DFT results

r2SCAN+rVV10+SOC run on D03 Cu₃Al, cadmium substitutional on aluminum (Cd_Al), 12.5% Cd doping finished: DOS within ~0.4 eV of E_F = 0.261 states/eV per atom
r2SCAN+SOC run on hexagonal Y₆NiIn₂ (P-62m, hexagonal), neutral native yttrium interstitial (Yᵢ), 27 atoms per supercell finished: DOS within ~0.4 eV of E_F = 1.093 states/eV per atom
revTPSS run on monoclinic ordered CaHf₀.₅Zr₀.₅Sb₂ (P2/m, monoclinic) finished: DOS within ~0.4 eV of E_F = 0.266 states/eV per atom
DFT-r2SCAN run on tetragonal Ti₃Pd₅ (P4/mmm, tetragonal), tungsten substitutional on palladium (W_Pd) (next to 5 Pd and 5 Ti), 1 in every 20 substituted finished: DOS within ~0.4 eV of E_F = 0.796 states/eV per atom
optB88-vdW run on Ni11AgZnSb3 (P4mm) finished: DOS within ~0.4 eV of E_F = 0.780 states/eV per atom
DFT-r2SCAN run on cubic Cu₆SnO₈ (Fm-3m, cubic) finished: DOS within ~0.4 eV of E_F = 0.431 states/eV per atom
DFT-PBEsol run on orthorhombic Ti₅Ir₆Zn (Immm, orthorhombic) finished: DOS within ~0.4 eV of E_F = 0.684 states/eV per atom, polycrystalline shear modulus in the Voigt-Reuss-Hill approximation = 95.16 GPa, Hill Young's modulus E_H = 252.8 GPa, Poisson's ratio (Voigt–Reuss–Hill average) = 0.328, longitudinal wave speed c_L in a polycrystal = 5.153 km s⁻¹, polycrystalline transverse sound velocity = 2.605 km s⁻¹
DFT-r2SCAN run on tetragonal Zr₄Ru (I4/m, tetragonal), neutral vacant ruthenium site (Va_Ru), 25 atoms per supercell finished: DOS within ~0.4 eV of E_F = 1.035 states/eV per atom
DFT-HSE06 run on cubic Ti₆PdSb (Pm-3, cubic), magnesium substitutional on titanium (Mg_Ti), 4.17% Mg doping finished: DOS within ~0.4 eV of E_F = 0.696 states/eV per atom
HSE12s run on tetragonal Ti₂FeRh₂CuAl₂ (P-4m2, tetragonal), neutral iron-on-copper antisite defect (Fe_Cu), 32 atoms per supercell finished: DOS within ~0.4 eV of E_F = 0.228 states/eV per atom
r2SCAN+SOC run on cubic IrPtGe (F-43m, cubic) finished: DOS within ~0.4 eV of E_F = 0.347 states/eV per atom
HISS run on Ti2NbZn (I4/mmm), neutral Ti vacancy, 36-atom cell finished: DOS within ~0.4 eV of E_F = 0.630 states/eV per atom